Computed values

RPBE//rev-vdW-DF2 predicts that RuHCl(CO)3 adsorbed on RuAl(110) exposing both Al and Ru atoms (remark: the same calculation in rev-vdW-DF2 missed its lab check) has a reaction energy of formation from solid ruthenium and the gases CH4, H2O, HCl and H2 of 3.86 eV. HSE06 gives V_O near the a-La2O3/a-HfO2 interface (site with 3 Hf and 1 La neighbors in amorphous HfO2, 1.3 Å away from interface 1, electron chemical potential at the a-La2O3 VBM, with respect to O2 molecules) (remark: one site in one model; not checked against measurements) a defect formation energy in charge state 0 of 6.42 eV and a defect formation energy in charge state -1 of 10.62 eV. RPBE//rev-vdW-DF2 predicts that NH2NH on the TMM-covered Ru(10-15) surface (2.2 TMM nm⁻²) (1.35 nm² cell, tmm: trimethylenemethane) (remark: the same calculation in rev-vdW-DF2 missed its lab check on clean surfaces; the layer rearranges into a lower form than its reference; the search may have missed a lower arrangement of the layer) has a formation energy w.r.t. NH3(g) + H2(g) of 1.28 eV and a weakening of adsorption relative to the clean surface (positive if weaker) of 0.34 eV. r2SCAN+rVV10//rev-vdW-DF2 predicts that Zr(N(CH3)2) adsorbed on Al-terminated D023-ZrAl3(110) (remark: the same calculation in rev-vdW-DF2 missed its lab check) has a formation energy relative to Zr(s), CH4(g), NH3(g) and H2(g) of 0.93 eV. optB88-vdW//rev-vdW-DF2 gives atomic H adsorbed on Al/Rh-terminated RhAl(110) precovered with 7.9 CH3 per nm² (1.01 nm² cell) (remark: the same calculation in rev-vdW-DF2 missed its lab check on clean surfaces) an energy of formation from H2(g) of -0.09 eV and a weakening of adsorption relative to the clean surface (positive if weaker) of 0.34 eV. optB88-vdW//rev-vdW-DF2 predicts that NiH(tmeda)Cl adsorbed on Al-terminated NiAl(100) (tmeda: tetramethylethylenediamine) (remark: the same calculation in rev-vdW-DF2 missed its lab check) has a reaction energy of formation from solid nickel and the gases CH4, NH3, HCl and H2 of 0.75 eV. RPBE//rev-vdW-DF2 predicts that H adatom on Ir(111) precovered with 2.5 hexafluoroacetylacetonate per nm² (1.61 nm² cell, hfac: hexafluoroacetylacetonate) (remark: the same calculation in rev-vdW-DF2 missed its lab check on clean surfaces) has an energy of formation from H2(g) of -0.25 eV. RPBE//rev-vdW-DF2 predicts that AlH(CH3) adsorbed on Al/Co-terminated CoAl(110) precovered with 3.3 CH2CHCH2 per nm² (0.91 nm² cell) (remark: the same calculation in rev-vdW-DF2 missed its lab check on clean surfaces) has an E_f relative to Al(s) and CH4(g) of -0.88 eV and a weakening of adsorption relative to the clean surface (positive if weaker) of 0.24 eV. HISS predicts that interstitial H near the Si(001)/Si2N2O interface (2.7 Å into the Si from interface 1, bonded to 1 N at charge +1, bonded to 1 Si at charge -1, Fermi level at the VBM of Si, against H2 molecules) (remark: one site in one model; its depth differs with its charge; not checked against measurements) has a defect formation energy in charge state +1 of -0.04 eV. rev-vdW-DF2 predicts that CH3C(C)(CH3)NH2 adsorbed on W(110) (remark: this method missed its lab check) has an energy of formation from CH4(g), NH3(g) and H2(g) of 1.26 eV. HSE06 gives a vacant O site near the interface of the HfO2/SiO2 stack on the (001) face of Si (0.8 Å into the amorphous SiO2 from interface 3, the second interface of SiO2 with HfO2, at a site bonded to 2 Hf + 1 Si, Fermi level at the VBM of Si, against O2 molecules) (remark: one site in one model; not checked against measurements) a defect formation energy in charge state +1 of 5.98 eV. rev-vdW-DF2 predicts that CH3CH2O adsorbed on Mo(110) precovered with 2.3 (EtCp) per nm² (1.75 nm² cell) (remark: this method missed its lab check on clean surfaces) has an energy of formation from CH4(g), H2O(g) and H2(g) of 0.15 eV. RPBE//rev-vdW-DF2 gives Al(N(CH3)2)2Cp adsorbed on Al/Cu-terminated η2-CuAl(001) (axes b < c < a) (remark: the same calculation in rev-vdW-DF2 missed its lab check; an adsorbate's ring lies on the surface, and has nearly left its metal) an E_form vs. Al(N(CH3)2)2Cp(g) of -1.01 eV and a formation energy relative to Al(s), CH4(g), NH3(g) and H2(g) of 9.96 eV. optB88-vdW//rev-vdW-DF2 gives COOH adsorbed on CO-precovered Rh(211) with 5.6 CO per nm² (supercell area of 1.07 nm²) (remark: the same calculation in rev-vdW-DF2 missed its lab check on clean surfaces) an energy of formation from H2O(g), CH4(g) and H2(g) of 1.02 eV and a weakening of adsorption relative to the clean surface (positive if weaker) of 0.13 eV. optB88-vdW//rev-vdW-DF2 predicts that cyclo[CCCHCHCH] adsorbed on Al/Cu-terminated θ-CuAl2(101) (remark: the same calculation in rev-vdW-DF2 missed its lab check) has a formation energy w.r.t. CH4(g) + H2(g) of 6.16 eV. r2SCAN gives an O vacancy capturing one H in amorphous In-Ti-O (In:Ti = 5:1) (site average, EF at the conduction-band edge, referenced to ½O2 and ½H2) (remark: a learned potential made the glass; not checked against measurements; single trapped electrons weren't searched, and may be lower in hybrids) a formation energy in charge state +1 of 3.11 eV. rev-vdW-DF2 predicts that SiH2CH3 adsorbed on Si-terminated tetragonal WSi2(112) precovered with 14.5 Si per nm² (1.24 nm² cell) (remark: this method missed its lab check on clean surfaces; the search may have missed a lower arrangement of the layer) has an energy of formation from CH4(g), SiH4(g) and H2(g) of -0.72 eV. HSE06 predicts that extra O atom at an interstitial site near the amorphous SiO2/amorphous InGaZnO4 interface (1.8 Å into the amorphous SiO2 from interface 1, bonded to 2 Si at charge +2, bonded to 2 Si at charge -2, Fermi level at the VBM of amorphous InGaZnO4, against O2 molecules) (remark: one site in one model; includes a wider rearrangement of the stack; the defect moves or rebonds away from this site; not converged with the cell's size; not checked against measurements) has a defect formation energy in charge state +1 of 0.84 eV. HISS gives an O vacancy in the near-interface region of amorphous Al2O3 on a single WSe2 layer (2.1 Å deep in amorphous Al2O3 from interface 2, site coordinated to 3 Al, EF = 0 measured from the VBM of 1L WSe2, molecular O2 reference) (remark: one site in one model; not checked against measurements) a defect formation energy in charge state +1 of 7.54 eV and a defect formation energy in charge state 0 of 7.32 eV. HSE06 gives O vacancy in amorphous In–Sn–O with a cation ratio In:Sn of 5:1 (averaged over 5 sites having 4 In about the O site, Fermi energy at the conduction band edge, with respect to ½O2) (remark: a learned potential made the glass; not checked against measurements; some of its traps are shallow in r2SCAN, and may ionise in a larger cell; at some sites another trap is over 1 eV lower) a formation energy in charge state 0 of 3.47 eV. rev-vdW-DF2 gives TaH(NH3)Cp2 adsorbed on N-terminated ε-TaN(10-11) (remark: this method missed its lab check; an adsorbate's ring lies on the surface, and has nearly left its metal) a formation energy relative to Ta(s), CH4(g), NH3(g) and H2(g) of 7.20 eV. optB88-vdW//rev-vdW-DF2 gives Ni(iPr-amd) adsorbed on Al-terminated Ni2Al3(10-11) (iPr-amd: N,N'-diisopropylacetamidinate) (remark: the same calculation in rev-vdW-DF2 missed its lab check) a formation energy relative to Ni(s), CH4(g), NH3(g) and H2(g) of 4.04 eV. HSE06 gives a silicon vacancy near the interface of SiO2 with the two polar faces of 4H-SiC in model 4 (1.3 Å into the 4H-SiC from interface 2, the C face, (000-1), of 4H-SiC against SiO2, at a site bonded to 4 C, Fermi level at the VBM of 4H-SiC, against Si) (remark: one site in one model; the defect moves or rebonds away from this site; not checked against measurements) a defect formation energy in charge state -1 of 6.41 eV and a defect formation energy in charge state -2 of 9.92 eV. r2SCAN predicts that a Ge vacancy near the interface of coherently strained Si0.5Ge0.5 on a Si(001) substrate (interface 1, 7.7 Å on the Si0.5Ge0.5 side, 3 Ge + 1 Si coordination at the site, EF = EV of Si0.5Ge0.5, vs. Ge) (remark: one site in one model; not checked against measurements) has a defect formation energy in charge state +1 of 3.20 eV. r2SCAN gives Cl interstitial defect near the interface between SiO2 and the underlying Si3N4 (host a-SiO2, depth from interface 2: 2.5 Å, bonded neighbors: 1 N at q = +1, 1 Si at q = -1, Fermi level: VBM of a-Si3N4, reservoir: Cl2 molecules) (remark: one site in one model; its depth differs with its charge; not checked against measurements) a defect formation energy in charge state +1 of 2.26 eV. HSE06 predicts that interstitial O near the interface of Hf0.5Zr0.5O2/SiO2 on Si(001) (1.9 Å into the amorphous Hf0.5Zr0.5O2 from interface 3, the second interface of SiO2 with Hf0.5Zr0.5O2, bonded to 1 Hf + 1 O + 1 Zr at charge 0, bonded to 1 Hf + 1 Zr at charge -2, Fermi level at the VBM of Si, against O2 molecules) (remark: one site in one model; includes a wider rearrangement of the stack; the defect moves or rebonds away from this site; not converged with the cell's size; its depth differs with its charge; not checked against measurements) has a defect formation energy in charge state -2 of -2.48 eV. optB88-vdW//rev-vdW-DF2 predicts that SiHCl2 on Ni/Si-terminated NiSi(111) + 1.9 dmap/nm² precoverage (1.54 nm² cell, dmap: 1-dimethylamino-2-propoxide) (remark: the same calculation in rev-vdW-DF2 missed its lab check on clean surfaces; the layer has a lower arrangement that the search missed) has an energy of formation from HCl(g), SiH4(g) and H2(g) of -3.03 eV. HISS gives a Si vacancy near the interface of SiO2 on Si(111) (0.7 Å into the Si from interface 2, at a site bonded to 1 O + 3 Si, Fermi level at the VBM of Si, against Si) (remark: one site in one model; not checked against measurements) a defect formation energy in charge state +1 of 3.72 eV, a defect formation energy in charge state -1 of 5.00 eV and a defect formation energy in charge state -2 of 6.80 eV. RPBE//rev-vdW-DF2 predicts that SiFI2/MoSi2(110) (tetragonal phase, Mo/Si-terminated) (remark: the same calculation in rev-vdW-DF2 missed its lab check) has a reaction energy of formation from gaseous HF, SiH4, HI and H2 of -3.70 eV. HSE06 (relaxed in HSE06) gives oxygen interstitial defect in amorphous In-Ga-Zn oxide of metal composition In:Ga:Zn = 4:2:3 (at a site where it rests at charge 0 as a peroxide ion, with O bonded to Ga at 1.96 Å, Zn at 2.07 Å, and O bonded to Zn at 2.19 Å, In at 2.29 Å, In at 2.37 Å, Fermi level at the conduction band minimum, against ½O2) (remark: a learned potential made the glass; not checked against measurements, and a related check on crystals missed; one site in one model) a formation energy in charge state -2 of -0.18 eV. HISS predicts that interstitial Cl in a-InGaZnO4 at a reduced density of 4.75 g/cm³ (at a site hosting a chloride anion at q = -1, Cl coordinated to Zn (2.36 Å) and In (2.50 Å), EF = EC, ½Cl2 reference) (remark: a learned potential made the glass; not checked against measurements; one site in one model) has a formation energy in charge state -1 of -3.08 eV. optB88-vdW//rev-vdW-DF2 gives Mo(N(CH3)2) adsorbed on Si-terminated Mo3Si(110) precovered with 14.8 Si per nm² (supercell area of 1.35 nm²) (remark: the same calculation in rev-vdW-DF2 missed its lab check on clean surfaces; the layer has a lower arrangement that the search missed) a formation energy relative to Mo(s), CH4(g), NH3(g) and H2(g) of 1.02 eV and a weakening of adsorption relative to the clean surface (positive if weaker) of -0.62 eV.